crystal & symmetry & system & method & result \\
\hline
α-Bi$_{2}$Rh & - & - & HSE06 + SOC & undoped conductivity over relaxation time (best conducting, 300 K) 16 ×10¹⁸ per Ω m s; undoped conductivity over relaxation time (best conducting, 600 K) 26 ×10¹⁸ per Ω m s; undoped conductivity over relaxation time (best conducting, 900 K) 39 ×10¹⁸ per Ω m s; undoped conductivity over relaxation time (second, 300 K) 14 ×10¹⁸ per Ω m s; undoped conductivity over relaxation time (second, 600 K) 26 ×10¹⁸ per Ω m s; undoped conductivity over relaxation time (second, 900 K) 39 ×10¹⁸ per Ω m s \\
Ir$_{5}$Hf$_{3}$B$_{2}$ & P4/mbm & n-type conduction & HSE06 + SOC & Seebeck coefficient at 300 K (doping 1e+18 per cm³) 0 μV/K; Seebeck coefficient at 300 K (doping 1e+19 per cm³) 0 μV/K; Seebeck coefficient at 300 K (doping 1e+20 per cm³) 0 μV/K; Seebeck coefficient at 300 K (doping 1e+21 per cm³) 1 μV/K \\